First-principles data

gaseous GeMe2(NH2)2, name: diaminodimethylgermane by binary-encounter-Bethe (BEB) theory on Hartree-Fock orbitals with an ωB97M-V threshold (remark: this method missed its lab check) -> maximum total electron-impact ionization cross section 14.2 Å²
gaseous SiH3Me, name: methylsilane by binary-encounter-Bethe (BEB) theory on Hartree-Fock orbitals with an ωB97M-V threshold (remark: this method missed its lab check) -> maximum total electron-impact ionization cross section 7.31 Å²
gaseous MnI(CO)5, name: pentacarbonyliodomanganese by binary-encounter-Bethe (BEB) theory on G0W0 levels//ωB97X-D3(BJ) (remark: not checked against measurements) -> maximum total electron-impact ionization cross section 23.4 Å², electron energy at the peak of the ionisation cross section 86 eV
gaseous GaMe3(PMe3), name: trimethyl(trimethylphosphine)gallium by binary-encounter-Bethe (BEB) theory on Hartree-Fock orbitals with an ωB97M-V threshold (remark: this method missed its lab check) -> maximum total electron-impact ionization cross section 24.6 Å²
gaseous Al(OiPr)2, name: diisopropoxoaluminium by binary-encounter-Bethe (BEB) theory on Hartree-Fock orbitals with an ωB97M-V threshold (remark: this method missed its lab check) -> maximum total electron-impact ionization cross section 21.2 Å²
gaseous Fe(acac), name: (acetylacetonato)iron by binary-encounter-Bethe (BEB) theory on G0W0 levels//ωB97X-D3(BJ) (remark: not checked against measurements; a ground state's spin is unsure) -> maximum total electron-impact ionization cross section 19.3 Å², electron energy at the peak of the ionisation cross section 82 eV
gaseous SeO2Cl, name: chlorodioxoselenium by binary-encounter-Bethe (BEB) theory on G0W0 levels//ωB97X-D3(BJ) (remark: this method missed its lab check) -> maximum total electron-impact ionization cross section 9.50 Å²
gaseous SnF4(OH2), name: aquatetrafluorotin by binary-encounter-Bethe (BEB) theory on G0W0 levels//ωB97X-D3(BJ) (remark: this method missed its lab check) -> maximum total electron-impact ionization cross section 9.98 Å²